Within LDA, MoW2Nb2 (space group C2/m) ((001) plane strained biaxially by -2%) is found to have a unit cell dimension a of 12.80 Å, a lattice parameter b of 4.398 Å, a cell parameter along the c axis of 2.821 Å, a crystal density of 13.71 g/cm3, a nearest-neighbor distance averaged over all atoms of 2.658 Å and a shortest Mo–neighbor distance in the first coordination shell of 2.673 Å. Within PBE, WS3 (space group Pm-3m) is found to have an electronic DOS in a window of about ±0.2 eV centered on the Fermi energy of 0.648 states/eV per atom, an avg. Fermi velocity v_F of 5.172 10⁵ m/s, a polycrystalline shear modulus in the Voigt-Reuss-Hill approximation of 41.54 GPa, a VRH Young's modulus of 108.9 GPa, an elastic tensor component C11 of 216.9 GPa and an elastic tensor component C12 of 35.36 GPa.